Relaxed structures from a DFT study of Y on La's site next to interstitial O in La2O3 (P-3m1)

They can include metastable forms and reference structures, such as a clean host or a free molecule. Learned potentials proposed many of the starting structures, and made any amorphous part.

A periodic cell (La47O73Y, charge +2), relaxed in r2SCAN:
121
Lattice="0 13.632 0 11.8057 -6.816 0 0 -6.816 -12.2535" pbc="T T T"
O 11.782 -11.207 -11.525
O 9.946 -8.052 -11.535
O 1.868 -1.192 -11.517
O 5.895 -1.136 -11.351
O 7.876 2.269 -11.361
O 5.897 -7.946 -11.326
O 11.804 -4.555 -11.338
O 3.932 -4.547 -11.321
O 7.883 -4.548 -11.336
O 9.847 -1.136 -11.349
O 3.932 2.273 -11.315
O 1.95 5.691 -11.334
La 7.888 -9.088 -10.713
La 1.928 -5.652 -10.719
La 5.917 -5.68 -10.675
La 9.844 -5.737 -10.73
La 3.914 -2.265 -10.703
La 7.87 -2.268 -10.689
La 11.8 -2.275 -10.683
La 1.959 1.108 -10.689
La 5.908 1.133 -10.703
La 9.849 1.153 -10.717
La 3.928 4.557 -10.676
La 11.8 -9.081 -10.485
O 9.861 -10.195 -9.223
O 7.976 -6.863 -9.246
O 11.781 -6.874 -9.238
O 3.935 -6.81 -9.16
O 1.921 -3.384 -9.219
O 5.906 -3.4 -9.186
O 9.849 -3.408 -9.153
O 3.841 -0.076 -9.246
O 7.877 0.002 -9.201
O 11.793 0.106 -9.226
O 1.943 3.405 -9.16
O 5.928 3.42 -9.177
La 3.979 -4.57 -7.705
La 7.916 -4.523 -7.707
La 11.801 -4.5 -7.675
La 1.979 -1.177 -7.665
La 5.892 -1.153 -7.707
La 9.818 -1.116 -7.684
La 11.798 2.242 -7.656
La 3.905 2.278 -7.715
La 7.812 2.282 -7.718
La 1.978 5.691 -7.675
La 5.907 5.674 -7.699
La 9.824 -7.946 -7.644
O 5.966 -5.681 -7.052
O 1.94 1.103 -7.051
O 5.856 1.12 -7.077
O 11.79 -9.11 -7.029
O 9.861 -5.673 -6.998
O 3.941 -2.302 -7.024
O 7.87 -2.263 -7.024
O 11.793 -2.232 -7.03
O 9.793 1.158 -7.033
O 3.94 4.547 -7.035
O 7.867 4.553 -7.01
O 1.989 7.963 -7.019
O 5.899 -1.13 -5.253
O 3.914 2.264 -5.285
O 7.785 2.287 -5.268
O 9.849 -7.946 -5.203
O 3.99 -4.577 -5.246
O 7.908 -4.521 -5.225
O 1.958 -1.204 -5.24
O 9.815 -1.113 -5.18
O 11.795 2.25 -5.233
O 0.01 2.303 -5.174
O 1.974 5.681 -5.195
O 5.89 5.705 -5.233
La 1.977 1.042 -4.652
La 11.794 -9.138 -4.566
La 5.967 -5.662 -4.589
La 9.843 -5.691 -4.584
La 3.952 -2.303 -4.574
La 7.83 -2.259 -4.599
La 5.844 1.139 -4.596
La 9.739 1.211 -4.637
La 3.97 4.541 -4.607
La 7.855 4.553 -4.57
La 2.021 7.986 -4.605
La 11.786 -2.235 -4.547
O 11.718 0.344 -3.266
O 2.253 3.089 -3.232
O 5.891 -3.406 -3.089
O 3.943 -0.021 -3.076
O 5.889 3.405 -3.069
O 9.795 3.413 -3.099
O 7.852 6.823 -3.082
O 1.993 10.205 -3.078
O 0.01 0.023 -3.006
O 7.848 -0.005 -3.012
O 9.895 -3.36 -2.912
O 3.84 6.769 -2.924
O 1.398 3.981 -2.445
O 0.142 6.097 -2.279
La 11.77 -4.721 -1.641
La 7.868 -4.548 -1.551
La 9.615 -1.085 -1.644
La 5.93 5.685 -1.551
La 1.967 -1.151 -1.544
La 5.849 -1.123 -1.54
La 3.967 2.254 -1.489
La 7.85 2.29 -1.544
La 9.826 5.641 -1.55
Y 2.298 5.878 -1.451
La 0.006 9.086 -1.5
La 3.956 9.121 -1.537
O 9.815 -5.728 -0.903
O 3.919 -2.265 -0.861
O 7.787 -2.283 -0.887
O 1.97 1.11 -0.882
O 5.907 1.133 -0.857
O 9.807 1.156 -0.907
O 7.868 4.544 -0.88
O 11.803 4.526 -0.894
O 3.963 4.556 -0.891
O 2.012 7.981 -0.874
O 5.903 7.955 -0.89

A periodic cell (La47O73Y), relaxed in r2SCAN:
121
Lattice="0 13.632 0 11.8057 -6.816 0 0 -6.816 -12.2535" pbc="T T T"
O 1.89 5.716 -11.495
O 5.86 -7.949 -11.353
O 0.047 -4.547 -11.38
O 11.803 -4.542 -11.361
O 5.885 -1.159 -11.361
O 1.967 -1.146 -11.37
O 3.93 2.225 -11.41
O 9.828 -7.948 -11.343
O 3.792 -4.622 -11.334
O 7.851 -4.547 -11.345
O 9.826 -1.12 -11.347
O 7.864 2.268 -11.349
Y 1.864 -5.728 -10.932
La 3.888 4.484 -10.793
La 7.846 -9.085 -10.687
La 11.802 -9.093 -10.704
La 5.877 -5.659 -10.725
La 9.833 -5.676 -10.694
La 3.902 -2.324 -10.694
La 7.862 -2.269 -10.698
La 1.958 1.12 -10.711
La 5.899 1.113 -10.711
La 9.862 1.157 -10.699
La 0.001 4.562 -10.725
O 3.304 -7.014 -9.65
O 0.082 6.882 -9.277
O 9.867 -10.23 -9.225
O 7.868 -6.836 -9.158
O 5.849 -3.407 -9.194
O 9.829 -3.402 -9.191
O 0.01 0.007 -9.193
O 3.929 0.006 -9.19
O 7.852 -0.011 -9.181
O 1.984 3.425 -9.247
O 5.905 3.393 -9.193
O 1.968 -3.347 -9.129
O 4.401 -6.556 -8.808
La 9.865 -7.954 -7.687
La 7.866 -4.553 -7.672
La 11.798 -4.53 -7.697
La 1.964 -1.113 -7.681
La 5.898 -1.109 -7.679
La 9.814 -1.147 -7.699
La 7.89 2.245 -7.692
La 3.945 2.302 -7.698
La 1.95 5.704 -7.678
La 0.055 9.087 -7.73
La 3.937 -4.452 -7.603
La 6.003 5.651 -7.59
O 11.803 -2.251 -7.051
O 9.866 1.122 -7.066
O 9.846 -5.679 -7.032
O 0.009 -2.27 -7.021
O 7.856 -2.273 -7.032
O 3.937 -2.2 -6.961
O 1.964 1.17 -7.031
O 5.9 1.152 -7.023
O 7.941 4.496 -6.994
O 3.949 4.576 -7.034
O 1.998 7.965 -6.987
O 5.941 -5.656 -6.932
O 9.828 -1.139 -5.259
O 0.005 9.083 -5.252
O 9.849 -7.948 -5.235
O 3.944 -4.506 -5.163
O 7.896 -4.532 -5.215
O 11.8 -4.52 -5.243
O 1.954 -1.112 -5.206
O 5.913 -1.116 -5.215
O 7.881 2.243 -5.241
O 3.934 2.295 -5.242
O 1.961 5.683 -5.21
O 5.944 5.663 -5.184
La 11.804 -9.101 -4.585
La 9.847 -5.687 -4.575
La 7.867 -2.267 -4.568
La 11.794 -2.253 -4.579
La 9.856 1.131 -4.596
La 1.962 1.165 -4.59
La 5.9 1.155 -4.571
La 3.937 4.557 -4.575
La 1.962 7.963 -4.562
La 5.93 -5.67 -4.547
La 3.938 -2.226 -4.539
La 7.915 4.51 -4.544
O 11.771 -6.794 -3.065
O 5.942 -3.394 -3.052
O 3.933 0.024 -3.071
O 11.772 0.001 -3.081
O 1.961 3.409 -3.063
O 5.913 3.387 -3.061
O 9.814 3.387 -3.094
O 1.922 10.217 -3.069
O 9.839 -3.384 -3.045
O 7.869 -0.005 -3.032
O 3.936 6.791 -3.047
O 7.908 6.82 -3.049
La 11.781 -4.521 -1.59
La 1.921 -1.149 -1.616
La 5.899 -1.135 -1.555
La 3.902 2.25 -1.562
La 7.861 2.262 -1.557
La 11.79 2.265 -1.561
La 1.967 5.665 -1.56
La 5.893 5.656 -1.554
La 9.819 5.705 -1.554
La 3.93 9.051 -1.591
La 7.866 -4.535 -1.546
La 9.821 -1.129 -1.546
O 3.914 -2.299 -0.953
O 9.84 -5.66 -0.878
O 7.854 -2.264 -0.869
O 11.795 -2.26 -0.896
O 1.921 1.129 -0.932
O 5.88 1.147 -0.894
O 9.825 1.141 -0.878
O 3.93 4.508 -0.889
O 7.869 4.537 -0.893
O 11.761 4.531 -0.928
O 1.953 7.938 -0.919
O 5.907 7.934 -0.915

A periodic cell (La47O73Y, charge -2), relaxed in r2SCAN:
121
Lattice="0 13.632 0 11.8057 -6.816 0 0 -6.816 -12.2535" pbc="T T T"
O 3.3 -7.529 -12.111
O 3.914 2.477 -11.5
O 0.009 -4.576 -11.36
O 3.916 -4.499 -11.383
O 7.893 -4.523 -11.369
O 1.956 -1.164 -11.369
O 9.821 -1.166 -11.35
O 5.889 -1.105 -11.371
O 7.813 2.284 -11.373
O 5.945 -8.015 -11.326
O 9.84 -7.961 -11.34
O 11.774 -4.529 -11.32
La 2.058 -5.799 -10.81
La 7.871 -9.104 -10.691
La 5.882 -5.681 -10.717
La 9.832 -5.69 -10.694
La 0.026 -2.309 -10.698
La 3.924 -2.264 -10.691
La 7.832 -2.259 -10.703
La 1.981 1.145 -10.709
La 9.798 1.138 -10.695
La 5.839 1.195 -10.734
La 11.722 -2.301 -10.523
La 3.883 4.656 -10.449
O 1.825 5.676 -9.825
O 9.813 -10.245 -9.177
O 7.876 -6.796 -9.173
O 1.988 -3.378 -9.189
O 5.905 -3.39 -9.231
O 9.832 -3.4 -9.199
O 0.038 -0.023 -9.177
O 7.803 0.02 -9.175
O 3.934 0.086 -9.243
O 5.894 3.369 -9.153
O 4.267 -6.597 -9.149
O 11.318 0.187 -9.082
O 1.972 2.955 -9.122
La 9.84 -7.968 -7.697
La 3.929 -4.562 -7.702
La 7.907 -4.537 -7.7
La 1.959 -1.173 -7.657
La 5.903 -1.117 -7.671
La 9.805 -1.079 -7.663
La 0.063 2.235 -7.676
La 11.732 2.218 -7.738
La 3.89 2.278 -7.682
La 5.899 5.755 -7.682
La 7.811 2.29 -7.65
Y 1.912 5.715 -7.594
O 3.811 4.651 -7.203
O 9.878 -5.71 -7.056
O 3.947 -2.264 -7.058
O 0.067 4.586 -7.133
O 1.94 7.867 -7.126
O 5.94 -5.62 -6.97
O 0.005 -2.281 -7.035
O 7.831 -2.268 -7.022
O 5.879 1.13 -6.968
O 7.853 4.564 -7.021
O 1.978 1.055 -6.912
O 9.714 1.163 -6.921
O 9.82 -7.973 -5.266
O 7.964 -4.563 -5.313
O 11.746 2.224 -5.33
O 3.916 2.373 -5.278
O 1.934 5.696 -5.261
O 5.866 5.677 -5.267
O 3.895 -4.549 -5.201
O 5.889 -1.133 -5.183
O 9.849 -1.137 -5.228
O 0.003 2.299 -5.23
O 1.995 -1.175 -5.122
O 7.84 2.327 -5.146
La 11.792 -9.142 -4.59
La 9.86 -5.716 -4.59
La 5.96 -5.644 -4.586
La 7.866 -2.31 -4.559
La 1.99 1.162 -4.555
La 0.002 4.561 -4.588
La 3.888 4.599 -4.595
La 7.841 4.594 -4.568
La 1.887 7.966 -4.597
La 3.975 -2.3 -4.531
La 9.804 1.127 -4.549
La 5.861 1.164 -4.54
O 6.201 -3.607 -3.231
O 11.731 -6.846 -3.086
O 9.818 -3.391 -3.053
O 11.788 -0.011 -3.092
O 3.932 0.296 -3.14
O 1.962 3.513 -3.11
O 7.861 6.813 -3.129
O 1.64 10.033 -3.14
O 7.866 0.018 -3.033
O 5.863 3.466 -3.042
O 9.938 3.464 -2.98
O 3.894 6.792 -3.046
O 3.987 -2.387 -2.047
La 2.055 -1.061 -1.728
La 7.851 -4.538 -1.577
La 11.734 -4.519 -1.563
La 3.917 2.291 -1.554
La 7.881 2.286 -1.552
La 1.942 5.669 -1.561
La 5.891 5.666 -1.562
La 3.898 8.991 -1.641
La 5.828 -1.094 -1.462
La 9.804 -1.125 -1.549
La 9.919 5.664 -1.509
La 0.008 9.158 -1.507
O 1.862 1.228 -1.024
O 9.809 -5.705 -0.914
O 7.84 -2.257 -0.899
O 11.774 -2.264 -0.886
O 9.832 1.138 -0.888
O 5.922 1.172 -0.905
O 3.925 4.573 -0.886
O 7.88 4.562 -0.911
O 1.938 7.936 -0.9
O 5.873 7.945 -0.92
O 0.197 11.488 -0.69
